First-principles data

crystal & measured & method & result \\
\hline
orthorhombic cesium lead bromide & Young's modulus = 15.8 GPa & HSE06 & aggregate shear modulus 7.00 GPa; Young's modulus of a randomly oriented polycrystal 18.6 GPa; polycrystalline Poisson's ratio ν 0.328; C$_{11}$ 28.2 GPa; C$_{12}$ 10.6 GPa; C$_{13}$ 16.8 GPa \\
galena (lead(II) sulfide) & bulk modulus = 62 GPa (cubic, polycrystal, 293 K) & PBE & bulk modulus B$_{0}$ 53 GPa \\